Calculated properties

## Al2Ca (Fd-3m), interstitial N next to a vacancy of Ca
RPBE results
remark: not checked against measurements; a host atom left its site as it relaxed
formation energy relative to the most stable N site in the extreme Al-rich limit, where a native defect has zero formation energy: 0.64 eV
formation energy relative to the most stable N site in the extreme Ca-rich limit, where a native defect has zero formation energy: 2.59 eV
relative formation energy of N (most stable site = 0) at chemical potentials midway between the two limits: 1.61 eV